First-principles data

harmonic transition-state theory on r2SCAN+rVV10//rev-vdW-DF2 predicts that the surface dissociation step CH3C* + * → CH2C* + H* on Hf/N-terminated HfN(100) (remark: the same calculation in rev-vdW-DF2 missed its lab check on barriers) has a log10 of the forward rate constant in s⁻¹ at 200 °C of 6.4, a log10 of the forward rate constant in s⁻¹ at 300 °C of 7.5, a log10 of the forward rate constant in s⁻¹ at 400 °C of 8.2 and a log10 of the site-normalized backward rate constant in s⁻¹ at unit coverages, 300 °C of 2.6.
rev-vdW-DF2//r2SCAN+rVV10 gives the etch step SF6(g) → 3 F (each on 1 Al) + SF3 (on 1 N) (SF6 breaking its S-F bond) on uncovered AlN (10-10) crystal face (supercell cross-section 0.93 nm²) (remark: not checked against measurements; a spin crossing wasn't calculated) a barrier height ΔE‡ above the adsorbed pre-reaction complex of -0.05 eV, a transition state energy ETS referenced to the free reactants of -0.36 eV, a back-reaction barrier of 5.25 eV and an overall Ea (max. rise from any state to a later state) of 0.00 eV.
HISS predicts that a pair made of a substitutional platinum dopant and carbon at an interstitial site in Si (total spin moment of 0 μB in the 0 charge state and 1 μB in the -1 charge state, with a metastable structure in the 0 charge state) (remark: the same atoms are lower as another defect; this method missed its lab check) has an E(0/1−) - E_VBM of 0.49 eV and an E_CBM - E(0/1−) of 0.93 eV.
rev-vdW-DF2 gives an ordered monolayer of the thiol C4H10S (R-SH → RS* + ½ H2, R = butyl) on bare Ti(0001) (5.39 molecules per nm², 2 per cell) (remark: not checked against measurements; r2SCAN+rVV10's magnetism here may be an artefact; without spin, though the layer may be magnetic) an energy of reaction per attached molecule starting from the unfunctionalised substrate and the gas (negative if downhill) of -3.06 eV and an areal reaction energy ΔE/A (uncoated surface and gas as reference, ΔE < 0 favorable) of -16.5 eV/nm².
r2SCAN with half a core hole gives an O atom (neighbours Ga at 1.86 Å (which has 4 O), Ga at 1.89 Å (5 O), Ga at 1.92 Å (4 O)) in amorphous Ga2O3 (defect-free, quenched sample 7, 1 eV broadening, energy scale calibrated to ZnO's measured peak) (remark: such values missed their lab check; a learned potential made the glass) a leading-edge position of the O K-edge XAS at σ_abs = 0.25 Mb of 533.16 eV, an O K-edge XAS centroid (528–548 eV) of 539.12 eV, an O K-edge XANES peak energy (peak 1 of 2) of 536.7 eV and an absorption peak position E_peak at the O K edge (peak 2 of 2) of 540.9 eV.
r2SCAN meta-GGA predicts that an O atom (bonded to 1 Ga and 2 Zn; 3.02 Å from the defect) at interstitial H (charge +1; as a hydroxyl; nearest metals Zn at 2.4 Å, Ga at 2.5 Å, Zn at 2.6 Å, Ga at 2.6 Å and Zn at 2.8 Å) in amorphous Ga-Zn oxide (Ga:Zn = 1:5) (remark: not checked against measurements; a learned potential made the glass; without the cell's charged background, about 0.2 eV higher per unit of positive charge; with the core hole its sign may differ) has an initial-state O 1s core-level shift (CLS) from the mean O binding energy in the defect-free film of -0.25 eV and a ΔEB(O 1s, initial state) with respect to the same site in the defect-free cell of 0.13 eV.
harmonic transition-state theory on RPBE//rev-vdW-DF2 gives the reaction Ti(N(CH3)2)2Cl2* → Ti(N(CH3)2)Cl2* + N(CH3)2* on Si-terminated C54-TiSi2(111) precovered with 13.9 H per nm² (cell cross-section 1.36 nm^2) (remark: the surface itself rearranges; the layer rearranges into a higher form than its reference, and a lower one may exist; may include a further rebuilding of the surface; getting through the layer probably has a higher barrier; may be too fast, as any rise to the separated fragments isn't counted) a log10 of the reactive sticking coefficient at 300 °C, neglecting site blocking by the layer of -27.0.
rev-vdW-DF2 predicts that N2O(ads) → N2(ads) + O(ads) on Ru(0001) with 1.3 nm⁻² of preadsorbed 1,5-cyclooctadiene (1.59 nm² cell, cod: 1,5-cyclooctadiene) has a nitrogen-oxygen distance in the activated complex (bond being broken) of 1.68 Å, an imaginary frequency of the transition state (magnitude, rigid slab) of 437 1/cm, a transition-state net Bader charge of the adsorbate of -1.32 e and a zero-point energy correction to the forward activation energy of -0.03 eV.
r2SCAN with HSE06 band edges gives interstitial Cu in InAl3P4 (P-43m) (an ordered alloy, with the pure elements as reservoirs) (remark: a lower state may be missing; not checked against measurements) a formation energy with the Fermi level at midgap of 1.01 eV and a favoured charge state with the Fermi energy at the middle of the band gap of 1 e.
harmonic transition-state theory on optB88-vdW//rev-vdW-DF2 predicts that the decomposition of adsorbed BH2OCH(CH2N(CH3)2)(CH3) to adsorbed 1-dimethylamino-2-propoxide and adsorbed BH2 on Ni(111) (dmap: 1-dimethylamino-2-propoxide) (remark: the same calculation in rev-vdW-DF2 missed its lab check on barriers; a lower, chelated state may have been missed) has a log10 of the forward rate constant in s⁻¹ at 200 °C of 1.9, a log10 of the forward rate constant in s⁻¹ at 300 °C of 3.8 and a log10 of the forward rate constant in s⁻¹ at 400 °C of 5.2.
r2SCAN meta-GGA predicts that zirconium diffusion via vacancies in hexagonal AlCTi2 (P63/mmc) (Al-site substitutional–vacancy pair, vacancy also on the Al site) (remark: not checked against measurements; an upper bound; activation energies built on it missed their lab check) has an Em in the (001) plane of 0.88 eV and a peak energy of the highest impurity–vacancy exchange step, measured from the most strongly bound impurity–vacancy pair of 0.54 eV.
rev-vdW-DF2//r2SCAN+rVV10 predicts that the reaction InMe3 → InMe2* + Me* (dissociative adsorption) on bare monoclinic ZrO2(-111) (1.33 nm² cell) (remark: r2SCAN+rVV10 missed its lab check on barriers; the saddle may be that of another motion) has an intrinsic activation energy (adsorbed state to transition state) of 0.29 eV, a transition state energy ETS referenced to the non-interacting reactants of -0.89 eV and an energy barrier in the reverse direction of 0.10 eV.
HSE06 on r2SCAN geometries predicts that Ga replacing Si at the C-core Frank partial of vacancy type in hexagonal CSi (P63mc) (4H polytype, b = 1/4[0001], line direction ⟨11-20⟩, fault plane (0001), lowest-energy core found, one defect every 12.3 Å along the line) (remark: not checked against measurements) has a most stable charge state at the dislocation core with the Fermi level at mid-gap of -1 e, an equilibrium charge state q in the bulk for EF = E_VBM + Eg/2 of -1 e, a core-site defect level (+2/+1) above bulk Ev of 0.84 eV, a core-site defect level (+1/-1) above bulk Ev of 1.45 eV and a 0/-1 charge-state transition energy in the bulk crystal, away from the dislocation, referenced to the bulk valence band edge of 0.18 eV.
rev-vdW-DF2 predicts that a parallel bilayer of CdCl2 on HfSe2 in AbC AbC stacking (sites lettered from the bottom, anions in capitals, strained to a common lattice) (remark: not checked against measurements) has an electrostatic potential difference (vacuum above minus vacuum below) of 55.4 mV, a wavenumber of the rigid-layer shear mode of 15.2 1/cm and an interlayer breathing frequency ωLB in the rigid-layer model of 29.3 1/cm.
HSE06-D3(BJ)//r2SCAN+rVV10 gives the etch step H(g) → H (on the site's neighbour Si), with none of the surface's bonds parted (the first reaction of H• near the Si-Si back bond of (*Si)2SiCl2; once the site has reacted with 1 Cl2) on Si0.5Ge0.5(100)-(2×1), with one Cl on each dimer atom (near the site: one Si that starts bonded to Si at 2.33, Si at 2.35, Si at 2.35 and Ge at 2.41 Å, 1.22 nm² cell) (remark: includes the strain of a crowded layer; its k-points omit Γ, so the gap may be too wide; one random arrangement of the alloy) a theoretical thin-slab bandgap (before the etch step, surface states included) of 1.84 eV, a HOMO level of the slab before the etch step (E_vac = 0) of -6.56 eV, an E_LUMO − E_vac of the slab before reaction of -4.72 eV and a theoretical HOMO–LUMO gap of the thin slab with the reaction products adsorbed, including surface states of 0.83 eV.
RPBE//r2SCAN+rVV10 predicts that the reaction Ni(Me2amd)* + Cl* + H(Me2amd)(g) → Ni(Me2amd)2* + HCl(g) (Me2amd = N,N'-dimethylacetamidinate) at the added Ni atom (originally bonded to 4 Cl) on NiCl2(10-14) surface with one added formula unit of NiCl2 (1.44 nm^2 surface supercell) (remark: not checked against measurements; another spin state is close in energy) has a ΔE_uptake of the ligand of 0.33 eV.